Computed values

4H-SiC (space group P63mc), As substituting for C (site 2 of 2), 25% As by r2SCAN => cell length a 3.163 Å, lattice parameter c 11.28 Å, average nearest-neighbor distance at the 4-coordinate dopant site 2.330 Å, lattice volume change on a per-atom basis 18.25 %
trigonal HfTiNbN$_{3}$ (space group P3m1) by MS0 => density of states N(E) averaged over approximately E$_{F}$ ± 0.2 eV 0.365 states/eV per atom
wolframite-type zinc tungsten oxide, cadmium at the zinc position, substituted fraction x = 1/4 by HSE06 => calculated largest energy gap near the Fermi level 4.553 eV, calculated energy gap between occupied and unoccupied states 4.553 eV
tetragonal Ti$_{2}$CrGa$_{2}$ (space group P4/mbm) by TPSS => density of states N(E) averaged over approximately E$_{F}$ ± 0.4 eV 0.840 states/eV per atom, spin polarization ratio near the Fermi energy -35.58 %, largest single-site spin moment (m$_{max}$) 2.416 Bohr magnetons